| formula | functional | remark | result |
|---|---|---|---|
| NiAl(110)/Sc2O3(110) stack | r2SCAN+rVV10 | this method failed a lab check: work of separation | work of separation 1.25 J/m² |
| GdScO3(001)/SrTiO3(110) stack, fit 2 | r2SCAN+rVV10 | - | work of separation 2.91 J/m²; shortest distance across 1.95 Å; interface dipole -0.314 eV |
| hexagonal Co(0001)/PbBrF(001) stack | r2SCAN+rVV10 | this method failed a lab check: work of separation | work of separation 0.604 J/m² |
| P63/mmc WSe2(0001) on Pnnm RuSb2(010) | r2SCAN+rVV10 | - | work of separation 0.332 J/m²; shortest distance across 3.45 Å; interface dipole -0.0587 eV |
| Ar(110)/Ca3SiO(001) stack | r2SCAN+rVV10 | - | work of separation 0.0731 J/m²; shortest distance across 3.16 Å; interface dipole -0.705 eV |
| TaSi2(0001)/VN(100) stack | r2SCAN+rVV10 | - | work of separation 2.42 J/m²; shortest distance across 2.14 Å; contact potential 0.623 eV |
| MoN(10-11)/Ta(110) stack | r2SCAN+rVV10 | - | work of separation 4.91 J/m²; shortest distance across 1.98 Å; contact potential -1.01 eV |
| CuAlSe2(110)/AlInP2(112) [zincblende (110)] stack, fit 2 | r2SCAN+rVV10 | - | work of separation 1.54 J/m²; shortest distance across 2.22 Å; interface dipole 0.207 eV |